Computed values

At the WC level, zinc blende MgS (+0.75% uniaxial strain along [111]) shows a calculated direct band gap of 3.241 eV.
According to PBE+SOC, HfN₃Ti₂ (C2/m, monoclinic) has an electronic DOS in a window of about ±0.4 eV centered on the Fermi energy of 0.385 states/eV per atom and an energy relative to the P2/m ordering of -1.216 meV per atom.